DFT results

As<sub>2</sub>Te<sub>2</sub>Se (space group R-3m) / HSE / calculated smallest valence-to-conduction band separation at the same k-point: 0.94 eV / calculated band gap with SOC: 0.65 eV; vs experiment: As2Te2Se (amorphous): optical gap 0.83 eV (298 K, photon energy where absorption coefficient is about 8 cm-1, optical transmission)
SnHgTl<sub>2</sub>Te<sub>4</sub> (space group I-42m) / r²SCAN+rVV10 / bulk modulus K: 27 GPa
YS2 (space group P21/c), (100) surface / r²SCAN / surface energy per unit area: 0.6 J/m²
PbIr<sub>2</sub>Tb<sub>2</sub> (space group C2/c) / r²SCAN / density: 13.66 g cm⁻³ / formation energy ΔE<sub>cp</sub> relative to the most competing phases: 56 meV per atom / DOS at the Fermi level: 0.67 per eV per atom
K<sub>3</sub>AsSe<sub>4</sub> (space group Pnma) / r²SCAN / bulk modulus K: 16 GPa
Ag<sub>8</sub>Se (space group I4/mmm) / r²SCAN / density: 9.76 g cm⁻³ / formation energy ΔE<sub>cp</sub> relative to the most competing phases: 40 meV per atom / cohesive energy E<sub>c</sub>: 2.84 eV per atom / DOS at the Fermi level: 0.22 per eV per atom
RhTa (space group P4/mmm) / r²SCAN / mean atomic volume: 16 Å³/atom
InGe2SbTe5 (space group P3m1) / HSE / calculated smallest valence-to-conduction band separation at the same k-point: 0.86 eV
Rh<sub>3</sub>LaGe<sub>2</sub> (20-21) surface (space group P6/mmm) / r²SCAN+rVV10 / workfunction: 4.0 eV
DySbTe<sub>3</sub> (space group R3m) / HSE06+D3 (remark: 4f moments left out) / magnetization M: 0.0 μ_B/atom
Na2Ti3O7-type Ti<sub>3</sub>Li<sub>2</sub>O<sub>7</sub> / r²SCAN / density: 3.43 g cm⁻³ / formation energy ΔE<sub>cp</sub> relative to the most competing phases: 20 meV per atom / cohesive energy E<sub>c</sub>: 6.17 eV per atom
WSrN<sub>3</sub> (111) surface (space group C2/m) / r²SCAN / ionization energy: 4.2 eV
ZrY<sub>2</sub>N<sub>3</sub> (space group I4/mmm) / r²SCAN / mean atomic volume: 14 Å³/atom
ordered Ta<sub>0.4</sub>Nb<sub>0.6</sub> (107) surface (space group I4/mmm) / r²SCAN / workfunction: 4.3 eV
LaSnO (space group P4/nmm), (101) surface / the study of adsorption in HSE06+D4 (starting from r²SCAN+rVV10's structures) / H* adsorption energy ΔE<sub>ads</sub> (hybrid DFT, HSE06+D4): -0.16 eV
rhombohedral intermetallic Ce2FeIr3 (space group R-3m) / r²SCAN / density: 14.14 g cm⁻³ / formation energy ΔE<sub>cp</sub> relative to the most competing phases: -27 meV per atom / cohesive energy E<sub>c</sub>: 6.39 eV per atom / DOS at the Fermi level: 1.09 per eV per atom